PBEsol run on SrSi2-type BaSi2, (111)-plane biaxial strain: +2%, cell clamped out of plane finished: E_strained − E_unstrained = 8.404 meV per atom, direction-averaged in-plane stress σip (positive for tension) = 2.651 GPa
LDA run on In4SSe2Te (Cm), (100)-plane biaxial strain: -4.5%, cell clamped out of plane finished: E_strained − E_unstrained = 38.25 meV per atom, direction-averaged in-plane stress σip (positive for tension) = -5.206 GPa
r²SCAN+D3(BJ) run on S8SnTi2Zr (P2/m), +0.75% equibiaxial strain in (001) finished: E_strained − E_unstrained = 1.206 meV per atom, direction-averaged in-plane stress σip (positive for tension) = 1.204 GPa
SevenNet-0 (machine-learned potential) run on Fe3Al (Fm-3m), -1% biaxial strain in the (001) plane finished: E_strained − E_unstrained = 0.714 meV per atom, direction-averaged in-plane stress σip (positive for tension) = -0.945 GPa